Simulation summary

Ni₂AuAl in P4/mmm; r2SCAN meta-GGA; density of states within about 0.2 eV of the Fermi level: 0.499 states/eV per atom; mean Fermi velocity: 4.899 10⁵ m/s
Cs₂CdSe₂ in Ibam; DFT-LDA (remark: doubtful: it includes the strain energy of another functional's geometry); energy of formation: -1.1 eV/atom
Zr2ZnO in Cmcm; SevenNet-l3i5 (machine-learned potential); lowest optical phonon at the zone centre (negative if imaginary): 68.40 cm⁻¹
BaIrGe in P4/nmm; AM05 (remark: doubtful: it includes the strain energy of another functional's geometry); energy of formation: -0.6 eV/atom
delafossite RhPdO₂, uniaxially strained by -1.6% along [0001]; MACE-MPA-0 (machine-learned potential); energy relative to the unstrained cell: 2.289 meV/atom; uniaxial stress, positive in tension: -3.655 GPa
Cu₉InSn₂ in P4/mmm; PET-OMat-S (machine-learned potential); bulk modulus: 103 GPa
CoNi₃Cu₄ in P4̄m2; DFT-LDA; bulk modulus: 221 GPa
BeCd₃Se₂Te₂ in Pmm2; SG4; longitudinal speed of sound in a polycrystal: 3.598 km/s; transverse speed of sound in a polycrystal: 1.738 km/s; elastic Debye temperature: 191.9 K